First-principles data

[PBE0] monoclinic zirconium(IV) oxide [#14], Ca–La complex (Ca_Zr–La_Zr) (remark: the host may rearrange around Ca_Zr–La_Zr(0); the host may rearrange around Ca_Zr–La_Zr(-1)): ε(0/-) − Ev = 1.14 eV
[r²SCAN with HSE06 band edges] LuY3O6 [#5], H interstitial (H_i): ε(+/-) − Ev = 3.32 eV, Ec − ε(+/-) = 2.27 eV
[HSE06] Sr2YAg5S6 [C2/m], Sr on Y's site: ε(0/-) − Ev = 0.06 eV, Ec − ε(0/-) = 2.23 eV
[r²SCAN with HSE06 band edges] Sr2ZnS3 [#62], Zn-on-S antisite defect (Zn_S), Wyckoff 4c, x = 0.01, y = 0.25, z = 0.4: ε(2+/+) − Ev = 1.45 eV, Ec − ε(2+/+) = 1.93 eV, ε(+/0) − Ev = 1.98 eV, Ec − ε(+/0) = 1.40 eV, ε(0/-) − Ev = 2.80 eV, Ec − ε(0/-) = 0.58 eV
[r²SCAN with HSE06 band edges] B-ditantalum pentoxide [#15], Si interstitial (Si_i) (remark: further charges may be stable): ε(4+/3+) − Ev = 3.70 eV, Ec − ε(4+/3+) = 0.99 eV
[HSE06] HgCd2O3 [R-3m], interstitial H: ε(+/0) − Ev = 1.30 eV, Ec − ε(+/0) = 0.02 eV
[HSE06] 4H-carborundum [#186], Mg–Si complex (Mg_Si–Si_C): ε(3+/0) − Ev = 1.07 eV, Ec − ε(3+/0) = 2.07 eV, ε(0/-) − Ev = 1.48 eV, Ec − ε(0/-) = 1.66 eV, ε(-/2-) − Ev = 2.38 eV, Ec − ε(-/2-) = 0.76 eV
[DD-RSH-CAM] alpha-dimagnesium silicate, H interstitial (H_i): ε(+/-) − Ev = 6.21 eV, Ec − ε(+/-) = 2.90 eV
[r²SCAN with HSE06 band edges] ZnGa4As4S [#160], S vacancy defect (Vac_S): ε(2+/0) − Ev = 0.06 eV, Ec − ε(2+/0) = 1.37 eV
[r²SCAN with HSE06 band edges] Li8N2Se [#109], C on the N site (C_N): ε(3+/2+) − Ev = 0.93 eV, Ec − ε(3+/2+) = 2.07 eV, ε(2+/0) − Ev = 1.20 eV, Ec − ε(2+/0) = 1.80 eV, ε(0/-) − Ev = 2.13 eV, Ec − ε(0/-) = 0.87 eV
[r²SCAN with HSE06 band edges] Ba4Zr3O10 [#139], Ba-on-Zr antisite defect (Ba_Zr), 4e (0, 0, 0.14) (remark: further charges may be stable): ε(0/2-) − Ev = 1.85 eV, Ec − ε(0/2-) = 2.83 eV
[HSE06] Li6NBr3 [#73], Br vacancy defect (Vac_Br), 8d site (0.25, 0.23, 0): ε(+/0) − Ev = 2.42 eV, Ec − ε(+/0) = 1.07 eV, ε(0/-) − Ev = 3.05 eV, Ec − ε(0/-) = 0.44 eV
[r²SCAN with HSE06 band edges] Sr2MgH6 [P-3m1], Cr on Mg's site: ε(4+/+) − Ev = 1.12 eV, Ec − ε(4+/+) = 2.60 eV, ε(+/0) − Ev = 2.68 eV, Ec − ε(+/0) = 1.04 eV, ε(0/-) − Ev = 3.25 eV, Ec − ε(0/-) = 0.47 eV
[r²SCAN with HSE06 band edges] anhydrous magnesium sulfate [#62], Tb on the Mg site (Tb_Mg) (remark: 4f levels left out): ε(+/-) − Ev = 5.08 eV, Ec − ε(+/-) = 2.76 eV
[HSE06] Na2Li(NH2)3 [#84], H self-interstitial (H_i): ε(+/-) − Ev = 3.30 eV, Ec − ε(+/-) = 0.69 eV
[HSE06] Y3ScO6 [#206], Cl on the O site (Cl_O): ε(+/0) − Ev = 4.70 eV, Ec − ε(+/0) = 0.67 eV, ε(0/-) − Ev = 5.05 eV, Ec − ε(0/-) = 0.31 eV